{"compound": "C14H15ClCuN2O7", "space_group": "No. 2", "method": "r2SCAN+rVV10", "net magnetic moment μ [μ_B/atom]": 0.0}
{"compound": "Sr2PN3", "space_group": "Cmcm", "method": "r2SCAN", "ΔEf [eV atom⁻¹]": -1.1}
{"compound": "SrZn2Br6", "space_group": "C2/c", "method": "HSE06", "calculated smallest direct gap [eV]": 4.71, "calculated Eg^SOC [eV]": 4.62}
{"compound": "VHO", "space_group": "F-43m", "method": "r2SCAN shifted to the HSE06 gap", "threshold energy for direct absorption of 10 per micrometer [eV]": 3.83, "α_dir(589 nm) [per μm]": 0.00, "η_max of an ideal 0.5 μm thick solar cell (direct transitions only) [%]": 0.2}
{"compound": "ZrPd6Au2", "space_group": "No. 136", "method": "r2SCAN", "average volume of zirconium atoms by Bader partitioning [Å^3]": 12.1, "average volume of palladium atoms by Bader partitioning [Å^3]": 15.9, "average volume of gold atoms by Bader partitioning [Å^3]": 18.0}
{"compound": "C7H16N2O4", "space_group": "P21", "method": "r2SCAN+rVV10", "ΔEf [eV atom⁻¹]": -0.5}
{"compound": "La2AsN", "space_group": "No. 13", "method": "r2SCAN+rVV10", "elastic constant C11 [GPa]": 99.2, "elastic constant C12 [GPa]": 18.6, "elastic constant C13 [GPa]": 25.3, "elastic constant C22 [GPa]": 105, "elastic constant C23 [GPa]": 24.0, "elastic constant C33 [GPa]": 153}
{"compound": "V2Te3", "space_group": "No. 167", "method": "r2SCAN+SOC", "magnetocrystalline anisotropy energy per unit volume [MJ/m³]": 4.20, "MCA energy [meV per magnetic atom]": 1.7, "magnetocrystalline anisotropy field μ₀H_A [T]": 28, "magnetic hardness parameter": 6.11, "upper limit of the energy product [kJ/m³]": 28, "magnetic polarization J (spin only) [T]": 0.38}
{"compound": "Ba2ThMg2Bi4", "space_group": "No. 12", "method": "r2SCAN+rVV10 shifted to the HSE06 gap", "principal index of refraction at λ = 589 nm with vibration direction 15° from c": 4.01, "real part of the refractive index for E ∥ b at 589 nm": 4.50, "refractive index at 589 nm in a direction 35° from the a axis": 4.56}
{"compound": "ScPt2Zn", "space_group": "Pmmn", "method": "r2SCAN", "density of electronic states at εF [per eV per atom]": 0.37}
{"compound": "Mo3Cr13", "space_group": "No. 38", "method": "r2SCAN", "net magnetic moment μ [μ_B/atom]": 0.0}
{"compound": "NdCoIn5", "space_group": "No. 123", "method": "r2SCAN", "Drude plasma energy ħΩ_p [eV]": 4.15, "root-mean-square Fermi velocity [×10⁵ m/s]": 6.98, "resistivity–mean free path product (ρλ) [×10⁻¹⁶ Ω m²]": 20.4, "smallest principal plasma frequency [eV]": 3.28, "maximum plasma energy ħω_p [eV]": 4.53, "resistivity × MFP along the best axis [×10⁻¹⁶ Ω m²]": 17.4}
{"compound": "CsLiMgPo2", "space_group": "No. 119", "method": "r2SCAN+rVV10", "effective mass of electrons in the (001) plane [m_e]": 0.17, "me* along c [m_e]": 0.18}
{"compound": "TlNiPtO4", "space_group": "No. 74", "method": "r2SCAN+U", "Tl local moment [μ_B]": -0.05, "Ni local moment [μ_B]": 1.68, "Pt local moment [μ_B]": -0.07}
{"compound": "C9H9NO3S", "space_group": "No. 2", "method": "r2SCAN+rVV10", "C 2p orbital occupancy per atom": 2.8, "VBM-referenced center of mass of the occupied C 2p partial DOS [eV]": -5.07, "H 1s orbital occupancy per atom": 0.7, "VBM-referenced center of mass of the occupied H 1s partial DOS [eV]": -5.57, "O 2p orbital occupancy per atom": 4.7, "VBM-referenced center of mass of the occupied O 2p partial DOS [eV]": -3.76}
{"compound": "Sr2B2O5", "space_group": "No. 2", "method": "r2SCAN", "distance between the nearest boron and oxygen atoms [Å]": 1.36, "distance between the nearest strontium and oxygen atoms [Å]": 2.46}
{"compound": "Fe4Pd5Pt2", "space_group": "No. 12", "method": "r2SCAN", "closest Fe–Fe contact distance [Å]": 2.50, "distance between the nearest iron and platinum atoms [Å]": 2.58, "distance between the nearest iron and palladium atoms [Å]": 2.61}
{"compound": "LaNi9Si2", "space_group": "No. 141", "method": "r2SCAN", "Si 3p orbital occupancy per atom": 3.1, "centre of gravity of the occupied Si 3p states with respect to the Fermi energy [eV]": -4.75}
{"compound": "MnRhPt6", "space_group": "No. 123", "method": "r2SCAN", "product of resistivity and electron mean free path along the least favourable axis [×10⁻¹⁶ Ω m²]": 9.65}
{"compound": "Pt4B", "space_group": "No. 166", "method": "r2SCAN", "Pt 5d orbital occupancy per atom": 8.9, "centre of gravity of the occupied Pt 5d states with respect to the Fermi energy [eV]": -3.44, "B 2p orbital occupancy per atom": 2.4, "centre of gravity of the occupied B 2p states with respect to the Fermi energy [eV]": -5.63}
{"compound": "Y4CoSe3", "space_group": "No. 13", "method": "r2SCAN", "highest spin moment in any atom-centred sphere [μ_B]": 0.91}
{"compound": "Rb3KMg2H8", "space_group": "No. 164", "method": "r2SCAN shifted to the HSE06 gap", "threshold energy for direct absorption of 1 per micrometer [eV]": 5.18, "calculated onset energy in excess of the band gap Eg [eV]": 0.24, "threshold energy for direct absorption of 10 per micrometer [eV]": 5.44, "α_dir(589 nm) [per μm]": 0.00, "η_max of an ideal 0.5 μm thick solar cell (direct transitions only) [%]": 0.0}
{"compound": "La10Ga3As3", "space_group": "No. 189", "method": "r2SCAN", "La 5d PDOS at EF (states/eV/La atom)": 0.84, "La 4f PDOS at EF (states/eV/La atom)": 0.083, "Ga 4s PDOS at EF (states/eV/Ga atom)": 0.017, "Ga 4p PDOS at EF (states/eV/Ga atom)": 0.76, "As 4s PDOS at EF (states/eV/As atom)": 0.016, "As 4p PDOS at EF (states/eV/As atom)": 0.082}
{"compound": "Ti8Nb2Rh", "space_group": "No. 12", "method": "r2SCAN", "density of electronic states at εF [per eV per atom]": 1.01}
{"compound": "K2Pu3O8(TeO3)2", "space_group": "No. 2", "method": "r2SCAN", "electron effective mass mn* (density of states) [m_e]": 14, "conduction band effective density of states Nc at 300 K [per cm³]": 1.3e+21, "E(next same-spin CB) − E(lowest CB) [eV]": 0.00, "energy offset to the CBM of the other spin channel [eV]": 0.38, "hole effective mass [m_e]": 4.7, "DOS effective mass m*_DOS (holes) [m_e]": 6.2}
{"compound": "grandidierite (MgAl3SiO6(BO3))", "method": "r2SCAN", "Vzz at the Mg nucleus [×10²¹ V/m²]": 0.68, "(Vxx − Vyy)/Vzz at the Mg site": 0.84, "magnitude of e²qQ/h at the Mg site [MHz]": 3.29, "highest Mg NQR frequency [MHz]": 0.892, "Vzz at the Si nucleus [×10²¹ V/m²]": 0.75, "(Vxx − Vyy)/Vzz at the Si site": 0.80}
{"compound": "TaZn8", "space_group": "I4/mmm", "method": "r2SCAN", "closest Zn–Zn contact distance [Å]": 2.62, "distance between the nearest tantalum and zinc atoms [Å]": 2.77}
{"compound": "Tl2DyBiSe4", "space_group": "No. 10", "method": "r2SCAN+rVV10", "Bi 6p orbital occupancy per atom": 2.3, "Se 4p orbital occupancy per atom": 4.6, "VBM-referenced center of mass of the occupied Se 4p partial DOS [eV]": -2.56}
{"compound": "LaZrTi", "space_group": "No. 129", "method": "r2SCAN", "optical reflectivity R at 450 nm [%]": 66, "optical reflectivity R at 550 nm [%]": 64, "optical reflectivity R at 633 nm [%]": 66, "optical reflectivity R at 650 nm [%]": 66}
{"compound": "YZn9Al2", "space_group": "No. 141", "method": "r2SCAN", "400–700 nm absorption cross section per volume of a sphere in water in the small-particle limit [μm²/μm³]": 7.5, "700–1350 nm absorption cross section per volume of a sphere in water in the small-particle limit [μm²/μm³]": 2.6}
{"compound": "Cs2Ag2PaSe4", "space_group": "No. 12", "method": "r2SCAN+rVV10", "VBM-referenced center of mass of the occupied Pa 5f partial DOS [eV]": -0.92, "Se 4p orbital occupancy per atom": 4.8, "VBM-referenced center of mass of the occupied Se 4p partial DOS [eV]": -3.10}
{"compound": "SrIr3Zn2", "space_group": "P6/mmm", "method": "r2SCAN", "absolute value of the spin moment μS at the Ir site (SOC included) [μ_B]": 0.00, "total spin magnetization with SOC [μB per formula unit]": 0.00}